Simulation summary

- defect complex of N_O and H near the interface of amorphous Al2O3 on amorphous In3GaZn2O8, at a depth of 2.4 Å in amorphous In3GaZn2O8 from interface 1: r2SCAN (remark: one site in one model; includes a wider rearrangement of the stack; its depth differs with its charge; the passivant doesn't stay bonded at the defect; not checked against measurements) binding energy versus interstitial H 5.3 Å into amorphous In3GaZn2O8, positive if bound, p-type limit with E_F at the a-In3GaZn2O8 VBM -1.68 eV, energy to release H to an interstitial site 5.3 Å into amorphous In3GaZn2O8, Fermi level at mid-gap of amorphous In3GaZn2O8 -1.31 eV